DFT results

Formula, Space group, Case, Functional, Remark, Result
VSi2, P6222, "interstitial B, most stable site, B next to 4 Si and 4 V", DFT-r2SCAN, "rough, from a coarse k-mesh", V_rel 7.1 Å³
amorphous oxide of In and Zn in the atomic ratio 2:1, -, "In atom (bonded to 5 O and 1 H; to 6 O without the defect; 1.98 Å from the defect) at interstitial H (charge -1; as H on metal; nearest metals Zn at 2.0 Å, In at 2.0 Å, Zn at 2.0 Å, Zn at 2.3 Å and Zn at 3.1 Å)", DFT-r2SCAN, "not checked against measurements; a learned potential made the glass; it may ionize in a larger cell; usually not the lowest form at this charge; without the cell's charged background, about 0.2 eV higher per unit of positive charge; with the core hole its sign may differ", In 1s BE shift (initial state only) vs. mean In BE of the defect-free film -0.07 eV; change in the atom's initial-state In 1s binding energy on introducing the defect -0.09 eV